{"compound": "B3-type AlN with cation-site occupancies of 4.17% Ca and 4.17% Ti", "system": "zero external stress, random alloy modelled by one Al44Ca2Ti2N48 SQS", "method": "r2SCAN+rVV10", "V per cation [Å3]": 21.44}
{"compound": "polar orthorhombic (Pca21) HfO2 with Pb on 9.38% of the cation sites and compensating vacancies on 4.69% of the O sites", "system": "stress-free, one quasi-random Hf29Pb3O61 cell, uniform polarization reversal with oxygen crossing the cation planes, through Pbcm", "method": "r2SCAN+rVV10", "saddle-point volume per cation site [Å3]": 33.05, "computed VBM–CBM gap (at the transition state) [eV]": 3.28}